DFT results

Ge2 Hf1 O8 Zr1 (Cm) by SevenNet-0+D3(BJ) (machine-learned potential) => lowest zone-center optical phonon frequency (negative if imaginary) 76.24 1/cm
Pt1 Ti2 V1 (P4/mmm) by MACE-MPA-0 (machine-learned potential) (remark: without LO-TO splitting) => top zone-centre optical mode 267 1/cm
Ag3 S1 Se3 Ta1 (R3m), -1.5% biaxial strain parallel to (0001) by PBEsol => strain energy per atom 1.409 meV atom⁻¹, avg. in-plane stress (+ = tension) -0.512 GPa
Al1 Cs1 Cu1 F6 (C2), same cell size and shape as CsAgAlF$_6$ by SevenNet-0 (machine-learned potential) (remark: without LO-TO splitting) => top zone-centre optical mode 569 1/cm
Si7 Sn1 (Amm2), under uniaxial strain of +2.25% in the [001] direction by GFN1-xTB (tight binding) => cell volume per atom 23.1 Å^3/atom
YRhH6 (R-3m) by PBEsol => effective mass of electrons 0.51 m_e
Cl2 F4 K2 Ti1 (C2/m) by r2SCAN (remark: doubtful) => harmonic mean of the directional hole effective masses 5.500 m_e
Cr2 La2 O3 Se2 (I4/mmm), same cell size and shape as La$_2$Cr$_2$O$_3$S$_2$ by r2SCAN => mean nearest-neighbor separation 2.329 Å, average distance from the Se site to its 4 nearest neighbors 2.697 Å